- wurtzite AlN(0001) thin-film capacitor with its top and bottom Pt(111) electrodes shorted together, 8 cation planes thick, fcc Pt strained to fit the film, single domain, with 1/3 F added for each outermost cation at its top interface, polarized away from the top interface: r2SCAN+rVV10 (remark: not checked against measurements; an interface reacted; an electrode reconstructed in the reference capacitor; includes any change in the interface's reconstruction) energy change from the stoichiometric interface (relative to F2 at 0 K, uncorrected) -1.53 eV per F added